SnSi3O8 (P-4, #81) by r²SCAN (remark: doubtful) → mh* (harmonic average over directions) 4.789 m0
Al3Ga2N5 (R3m, #160), at 6 GPa by r²SCAN → atomic volume 10.5 Å3/atom
Co2RuV (P4/mmm, #123) by r²SCAN → lowest optical-branch frequency at the BZ center (negative for an imaginary mode) 180.1 cm⁻¹
Cs2MoOF5 (I4mm), -1.2% biaxial strain in the (001) plane by PBEsol0 → maximum spin magnetic moment on a single atom 0.524 Bohr magnetons, energy relative to the unstrained structure 0.445 meV per atom, mean in-plane stress σ∥ (positive = tensile) -0.289 GPa
Ta2Hf (P-6m2, #187) by MACE-MPA-0 (machine-learned potential) → E_f 0.22 eV atom⁻¹
MgCN2 (P6_3/mmc, #194) by r²SCAN → lattice constant a 3.262 Å, unit-cell edge length c 9.421 Å, crystal density 2.460 g cm⁻³, mean nearest-neighbour distance 1.467 Å, shortest C–X distance (X in the first shell) 1.223 Å, longest C–X distance (X = first-shell neighbor) 1.223 Å
Cu2Al3 (P-3m1) by DFT-LDA (remark: doubtful: it includes the strain energy of another functional's geometry) → E_f -0.20 eV atom⁻¹
Mo2VTa3 (P4/mmm, #123) by MACE-MPA-0 (machine-learned potential) → lowest optical-branch frequency at the BZ center (negative for an imaginary mode) 68.93 cm⁻¹
Pb5SnPt6 (R32, #155), -2.25% biaxial strain in the (0001) plane, other dimensions held by OFR2 → calculated band-gap energy 0.00 eV
ScTe2 (P-1, #2) by r²SCAN → near-Fermi-level density of states (DOS, window half-width ≈ 0.4 eV) 0.129 states/eV per atom, highest Γ-point phonon frequency of the simulation cell 243.1 cm⁻¹
AlNaCs2F6 (Fm-3m, #225) by vdW-DF-cx (remark: doubtful: it includes the strain energy of another functional's geometry) → E_f -3.25 eV atom⁻¹
Ca3Se2Te (P-3m1, #164) by PET-OMat-S+D3(BJ) (machine-learned potential) → atomic volume 27.2 Å3/atom
Ga3B2P3Sb2 (R3m, #160), +0.5% biaxial strain in the (0001) plane by r²SCAN → lattice constant a 3.812 Å, unit-cell edge length c 47.08 Å, crystal density 4.771 g cm⁻³, mean nearest-neighbour distance 2.260 Å, shortest B–X distance (X in the first shell) 1.970 Å, longest B–X distance (X = first-shell neighbor) 2.274 Å
PbSi3 (P-6m2) by PET-MAD-S 1.6 (machine-learned potential) → atomic volume 24.8 Å3/atom
SnSi4C5 (I-4, #82) by GGA-PBEsol (remark: without LO-TO splitting) → highest Γ-point phonon frequency 816 cm⁻¹
In3GaBAs5 (Cm, #8) by AM05 (remark: doubtful: it includes the strain energy of another functional's geometry) → E_f -0.07 eV atom⁻¹
PbHgO3 (R3c, #161) by GGA-PBEsol → incompressibility 124 GPa
Ni2Y2Mg (Immm, #71), at 1.5 GPa by HSE → calculated band-gap energy 0.00 eV
orthorhombic SiS2 (Ibam), -2.25% uniaxial strain along [010], other dimensions held by r²SCAN+D3(BJ) → mean nearest-neighbour distance 2.128 Å, shortest S–X distance (X in the first shell) 2.128 Å, longest S–X distance (X = first-shell neighbor) 2.128 Å
Ga3P2As (P3m1) by PBEsol on HSE06 bands+SOC → isotropically averaged hole mobility (T = 300 K) 438.1 cm² V⁻¹ s⁻¹, μh in the basal plane at 300 K 598.9 cm² V⁻¹ s⁻¹, hole drift mobility μp (∥ c, T = 300 K) 116.5 cm² V⁻¹ s⁻¹
ZnPdY4 (P4/mmm, #123) by SevenNet-0 (machine-learned potential) → lowest optical-branch frequency at the BZ center (negative for an imaginary mode) 39.67 cm⁻¹
Mg2AgGaSe4 (I-42m), +2.25% shear strain between [100] and [001] by r²SCAN → mean nearest-neighbour distance 2.484 Å, shortest Mg–X distance (X in the first shell) 2.565 Å, longest Mg–X distance (X = first-shell neighbor) 2.575 Å
ZrY2N3 (I4/mmm, #139) by N12 → near-Fermi-level density of states (DOS, window half-width ≈ 0.2 eV) 0.184 states/eV per atom
AgAu5TaNbS8 (P-4m2) by GGA-PBEsol (remark: doubtful) → static εr 7.6